DFT results

1. OH-terminated α-cristobalite SiO2(101) with 4.9 single Si-OH groups per nm², band of the Hf-O stretch of OH bonded to Hf (mixed with the bend of OH bonded to Hf; the 3rd highest in wavenumber of 3 such; 2 modes per cell) at the reacting site before the step Hf-O-H* + ZnEt2 → Hf-O-ZnEt* + C2H6 (earlier: HfCl4 binds at O-H and loses Cl as HCl, then H2O replaces the grafted group's Cl with OH, releasing HCl (three times)), 1.6 nm² cell: rev-vdW-DF2 (remark: not checked against measurements) infrared intensity (per cell, field normal to the surface) 5.9 km/mol
2. bare monoclinic HfO2(-111), band of the Mo-Cl stretch of Cl bonded to Mo (one mode per cell) at the reacting site after the step MoCl5 → MoCl4* + Cl*, 1.3 nm² cell: r2SCAN+rVV10 (remark: not checked against measurements; the product may have lower forms) infrared intensity (per cell, field normal to the surface) 70 km/mol
3. bare Mo(110), band of the up-and-down vibration of H bonded to three Mo (mixed with the in-plane vibration of H bonded to three Mo; one mode per cell) at the reacting site after the step H2O → OH* + H* (H2O dissociates at a bond to H), 1.1 nm² cell: rev-vdW-DF2 (remark: not checked against measurements; the product may have lower forms) infrared intensity (per cell, field normal to the surface) 1.1 km/mol
4. Si(100)-(2×1):H with one H bonded to each Si of every dimer, band of the rock of CH3 bonded to C (mixed with the motion of the slab's own bonds; skeletal bend at Mo bonded to three N and Si; the 5th highest in wavenumber of 5 such; one mode per cell) at the reacting site after the step Si-H* + Mo(NtBu)2(NMe2)2 → Si-Mo(NtBu)2(NMe2)* + HNMe2, 1.2 nm² cell: DFT-PBEsol (remark: not checked against measurements; the product may have lower forms; less sure, as it couples to atoms that were held) infrared intensity (per cell, field normal to the surface) 0.0 km/mol